{"compound": "loss of one H atom from adsorbed H2O to the Ru(0001) surface, leaving OH* and H*, at a CH2CHCHCH2 precoverage of 2.0 per nm²", "system": "1.02 nm² cell", "method": "r²SCAN+rVV10//rev-vdW-DF2", "remark": "not checked against measurements", "reaction energy relative to isolated adsorbed species, without coadsorbate interactions [eV]": -0.67}
{"compound": "hydroxylated MgO (111) at a bridging-OH coverage of 13.1 per square nanometre", "system": "etch step *Mg + *OH + HI(g) → *Mg-I + H2O(g) (HI turning OH into H2O), 0.91 nm² cell", "method": "RPBE//r²SCAN+rVV10", "remark": "not checked against measurements", "E(separated products) − E(separated reactants) [eV]": -0.32}
{"compound": "the reaction Al(CH3)2F* → Al(CH3)2* + F* on Al-terminated Ni2Al3(10-11)", "method": "rev-vdW-DF2", "remark": "this method puts whole depositions too far uphill", "reaction energy relative to isolated adsorbed species, without coadsorbate interactions [eV]": 0.14}
{"compound": "surface reaction MoOCl4(ad) → MoCl4(ad) + O(ad) on the Si termination of tetragonal MoSi2(112) in the presence of preadsorbed Si (16.9 atoms per nm²)", "system": "1.24 nm² cell", "method": "r²SCAN+rVV10//rev-vdW-DF2", "remark": "this method puts whole depositions too far uphill; the surface itself rearranges; the layer rearranges into a lower form than its reference; the layer has a lower arrangement that the search missed", "reaction energy relative to isolated adsorbed species, without coadsorbate interactions [eV]": -1.42}
{"compound": "(110)-oriented Si with an otherwise H-saturated surface", "system": "reaction GeCl3* + H* → GeCl2* + HCl(g) (elimination from an adsorbed fragment; the group's Cl leaves with the other site's H) at two bonded surface atoms (Si-GeCl3 and Si-H), 1.25 nm² cell", "method": "r²SCAN+rVV10", "remark": "not checked against measurements", "energy of reaction including desorption of the gaseous product [eV]": 2.19, "reaction energy to the adsorbed products, before desorption [eV]": 2.04, "energy required to desorb the gaseous product [eV]": 0.15}
{"compound": "a-ZnSnO3", "system": "reaction Zn-O + H2O → Zn-OH + H-O of one molecule with one Zn-O bond, at one 2 Å bond picked for a low transition state, with the attacked Zn bonded to 4 O, and the leaving O to 2 Zn and 1 Sn at angles of 97° and 125° to the bond", "method": "rev-vdW-DF2 on r²SCAN+rVV10 geometries", "remark": "the same calculation in r2SCAN+rVV10 missed its lab check on reaction energies; a learned potential made the glass; other bonds change too; the search is unsure in glasses with a metal; includes a lasting rearrangement of the glass", "energy of the product minus that of the free molecule plus the empty glass [eV]": 0.33}
{"compound": "cyclo[C(CH2CH3)(SiI2)CHCHCHCH](ads) → EtCp(ads) + SiI2(ads) on NiSi(010) with Ni/Si termination (b < a < c setting)", "method": "r²SCAN+rVV10//rev-vdW-DF2", "remark": "not checked against measurements", "reaction energy relative to isolated adsorbed species, without coadsorbate interactions [eV]": -0.57}
{"compound": "bare p(2×2)-reconstructed Si0.5Ge0.5(100) with buckled dimers", "system": "etch step ClF3(g) → ClF (near the surface, with no covalent bond to it) + F (on 1 Ge) + F (on 1 Si) (ClF3 breaking its Cl-F bond), 1.22 nm² cell", "method": "r²SCAN+rVV10", "remark": "not checked against measurements; a lower product lies off this path; one random arrangement of the alloy", "reaction energy ΔE_r (product relative to isolated reactants) [eV]": -6.75}
{"compound": "Hf(NH3)F(ads) → Hf(NH2)F(ads) + H(ads) on HfN(100) with mixed Hf/N termination", "method": "rev-vdW-DF2", "remark": "this method puts whole depositions too far uphill", "reaction energy relative to isolated adsorbed species, without coadsorbate interactions [eV]": -1.78}
{"compound": "the reaction CH2CHCH* → CHCHCH* + H* on Al-terminated NiAl(100)", "method": "optB88-vdW//rev-vdW-DF2", "remark": "not checked against measurements", "reaction energy relative to isolated adsorbed species, without coadsorbate interactions [eV]": -0.67}
{"compound": "the reaction Al(CH3)Br* → AlBr* + CH3* on Al-terminated D023-ZrAl3(110)", "method": "r²SCAN+rVV10//rev-vdW-DF2", "remark": "this method puts whole depositions too far uphill", "reaction energy relative to isolated adsorbed species, without coadsorbate interactions [eV]": 0.41}
{"compound": "the reaction cyclo[CH(SiCl3)CHCHCHCH]* → (Cp)* + SiCl3* on Si-terminated Mo5Si3(110)", "method": "optB88-vdW//rev-vdW-DF2", "remark": "not checked against measurements", "reaction energy relative to isolated adsorbed species, without coadsorbate interactions [eV]": -0.10}